Simulation summary

amorphous hydrogenated carbon (a-C:H) containing 36 at.% hydrogen (C96H54 model), one HF molecule; PBE0-D3(BJ) on r2SCAN+rVV10 geometries (remark: not checked against measurements; the glass is a bond-switching model); median permeation barrier over 5 cells (highest point on the lowest-barrier path through the glass, relative to the free gas): 0.75 eV; median Ea for diffusion (highest transition state on the easiest route through the glass vs. the most stable site, n = 5 cells): 1.12 eV